Calculated properties

## As2 In5 P2 Sb1 [I-4m2]
PBEsol results
bulk modulus: 56 GPa

## SnTe [Cmc21]
SCAN results
calculated smallest direct gap: 0.788 eV
observed: SnTe (rock-salt, Fm-3m): band gap = 0.3 eV (0 K, direct)

## Mo1 Nb2 Zn1 [P4/mmm], under uniaxial strain of -0.75% in the [110] direction
r²SCAN results
mean transverse strain: 0.257 %

## Hf1 In1 Ir2 [I4/mmm]
PBEsol results
remark: without LO-TO splitting
highest zone-center phonon frequency: 188 cm-1

## O4 Sr3 Zn1 [Cmmm]
rigid-ion Morse (force field) results
remark: doubtful: it relaxed to a cell whose proportions differ from the given one's by over 8%
volume: 15 Å³/atom

## Cl4 Cs2 F2 Se1 [I4/mmm]
r²SCAN+SOC results
volume: 29 Å³/atom

## KCuTe [P63/mmc]
LDA (VWN) results
calculated band gap: 0.5 eV

## O7 Sn2 Sr3 [Cmmm]
r²SCAN+rVV10 results
hole mass (harmonic mean over directions): 1.049 m_e